Computed values

Na₂SO₄ (Cmcm) / DFT-PBEsol / formation energy -1.91 eV per atom; vs observed: formation enthalpy -330.9 kcal/mol (III, 298 K)
LaScPtPdZn4 (Amm2) / DFT-PBEsol / formation energy -0.58 eV per atom
Sc2Fe4SiGeC2 (Amm2) / PET-OMat-S (machine-learned potential) / formation energy -0.46 eV per atom
K3SiH7 (P4/mbm) / vdW-DF (remark: doubtful: it includes the strain energy of another functional's geometry) / formation energy -0.32 eV per atom
Pd5PbP (P4/mmm) / DFT-PBEsol / formation energy -0.44 eV per atom
Ir₅Au (Cmmm) / RPA@r2SCAN / formation energy 0.24 eV per atom
CuSiO₃ (R3c) / DFT-PBEsol / formation energy -1.73 eV per atom
TaNbWS₆ (Cm) / r2SCAN+D3(BJ) / formation energy -1.08 eV per atom
B₃Al₄As₆Sb (Imm2) / PET-OMAD-S (machine-learned potential) / formation energy -0.03 eV per atom
Au₂Ag₆As (Immm) / DFT-r2SCAN / formation energy 0.01 eV per atom
NbPt (P2/m) / SCAN / formation energy -0.88 eV per atom
Ta4NbV3Fe4 (P2/m) / PET-OMat-S (machine-learned potential) / formation energy -0.16 eV per atom
InAl₃BP₅ (Cm) / DFT-r2SCAN / formation energy -0.47 eV per atom
Cd3Be2Te5 (R3m) / SevenNet-l3i5 (machine-learned potential) / formation energy -0.36 eV per atom
NbFe2Ni5 (I4/mmm) / rev-vdW-DF2 (remark: doubtful: it includes the strain energy of another functional's geometry) / formation energy -0.05 eV per atom
Co₆NiPd (Pm), Pm-type order, 67% pairs of dissimilar atoms / DFT-r2SCAN / formation energy 0.02 eV per atom